BiInSe$_{2}$Te [R3m] | PBE+D3(BJ) | hole eff. mass (directional harmonic avg.): 0.430 m₀ | G$_{Hill}$: 14.50 GPa | aggregate Young's modulus Y (VRH): 38.50 GPa | single-crystal elastic constant C11: 74.44 GPa | single-crystal elastic constant C12: 34.24 GPa